{"compound": "bond scission of adsorbed CH3CH2CH2CH2 that gives CH3CH2CH2CH* and H* on rhodium (211)", "method": "r2SCAN+rVV10//rev-vdW-DF2", "remark": "the same calculation in rev-vdW-DF2 missed its lab check; the slab's lower magnetic state isn't used", "activation energy from the adsorbed reactant [eV]": 0.33}
{"compound": "reaction Mo((CH3)3CN)2(N(CH3)2)2* → Mo((CH3)3CN)2(N(CH3)2)* + N(CH3)2* on Mo(110) precovered with 4.6 NH per nm²", "system": "lateral cell area: 1.75 nm²", "method": "rev-vdW-DF2", "remark": "this method missed its lab check on clean surfaces' barriers", "activation energy from the adsorbed reactant [eV]": 0.41, "transition-state level on the energy profile, with the gas-phase reactant as zero [eV]": -3.10, "change in apparent activation energy relative to the clean surface, both measured from the gas phase [eV]": 0.87}
{"compound": "CNH2* → CNH* + H* on the Si-terminated CoSi2(111) surface", "method": "r2SCAN+rVV10//rev-vdW-DF2", "remark": "the same calculation in rev-vdW-DF2 missed its lab check", "activation energy from the adsorbed reactant [eV]": 1.25}
{"compound": "cyclo[CCCH2CH2CHCHCH2CH2]_ads → cyclo[CCCH2CH2CHCHCH2CH]_ads + H_ads at the ruthenium (0001) surface", "method": "r2SCAN+rVV10//rev-vdW-DF2", "remark": "the same calculation in rev-vdW-DF2 missed its lab check", "activation energy from the adsorbed reactant [eV]": 0.30}
{"compound": "the reaction SiBr2I* → SiBr2* + I* on Si-terminated hexagonal MoSi2(10-11)", "method": "RPBE//rev-vdW-DF2", "remark": "the surface itself rearranges", "activation energy from the adsorbed reactant [eV]": 0.08}
{"compound": "Al(Me-amd)Cl2(ads) → AlCl2(ads) + Me-amd(ads) on Al3Sc(111) (Al/Sc-terminated)", "system": "Me-amd: N,N'-dimethylacetamidinate", "method": "r2SCAN+rVV10//rev-vdW-DF2", "remark": "the same calculation in rev-vdW-DF2 missed its lab check; a pose with a barely broken bond is lower", "activation energy from the adsorbed reactant [eV]": 0.42}
{"compound": "reaction MoCp2(NH)* → MoCp(NH)* + (Cp)* on Mo/N-terminated β-Mo2N(001)", "method": "rev-vdW-DF2", "remark": "this method missed its lab check; the program warned about an electronic state; the barrier may be far too high, as the path may not begin at the reactant's lowest pose", "activation energy from the adsorbed reactant [eV]": 0.66}
{"compound": "the reaction Ir(acac)(CO)2* → Ir(acac)(CO)* + CO* on Ir(111) precovered with 7.4 Si per nm²", "system": "1.61 nm² cell, acac: acetylacetonate", "method": "rev-vdW-DF2", "remark": "this method missed its lab check on clean surfaces' barriers; only an estimate, as no saddle converged", "activation energy from the adsorbed reactant [eV]": 0.59, "transition-state level on the energy profile, with the gas-phase reactant as zero [eV]": -1.46, "change in apparent activation energy relative to the clean surface, both measured from the gas phase [eV]": 1.11}